Computed values

| Crystal | System | Functional | Remark | Zn 2p3/2 binding energy (referenced to the vacuum level of the adsorbate-free surface, calibrated to one measured line) [eV] |
|---|---|---|---|---|
| bare wurtzite ZnO(10-10) | surface Zn atom (bonded to 3 O, and to I of the adsorbate; 0.1 Å below the adsorbate-free surface's top heavy atom; one of 2 alike) beside reacted SiH2I2 (split into H2ISi (on O and Zn) and I (on Zn)), coverage 0.75 per nm² | PBEsol ΔSCF on r²SCAN+rVV10 geometries | its lab check passed, but had no case like this; its calibration, in a metal, may not carry over; other products may be lower | 1026.75 |
| clean (110)-oriented InAs surface | Zn atom (in C2H5Zn; bonded to C, and to As of the surface) of the adsorbed product of the step ZnEt2 → ZnEt* + Et*, surface coverage 0.64 nm⁻² | HSE06 ΔSCF on r²SCAN+rVV10 geometries | its lab check passed, but had no case like this; its calibration, in a metal, may not carry over; the product may have lower forms | 1027.27 |
| a-InGaZnO4 with OH coverage of 6.9 nm⁻² | Zn atom (bonded to 2 C, and to O of the surface) of intact adsorbed ZnEt2, surface coverage 0.43 nm⁻² | r²SCAN ΔSCF on r²SCAN+rVV10 geometries | its lab check passed, but had no case like this; one small patch, and a learned potential made the glass; the surface is metastable, as it has a lower form; its calibration, in a metal, may not carry over | 1026.44 |